{"compound": "CsLuO2", "space_group": "P63/mmc", "method": "B3LYP", "calculated E_gap [eV]": 4.44}
{"compound": "BiSbSTeSe", "space_group": "Cm, no. 8", "method": "r²SCANh", "calculated E_gap [eV]": 0.66}
{"compound": "GeSi5C5Sn", "space_group": "P3m1, no. 156", "system": "at 20 GPa", "method": "HSE06", "calculated E_gap [eV]": 0.00}
{"compound": "Fe2O3", "space_group": "R-3c, no. 167", "lab value": "band gap = 2.1 eV (hematite, n-type)", "method": "HSE06", "remark": "doubtful", "calculated E_gap [eV]": 2.12}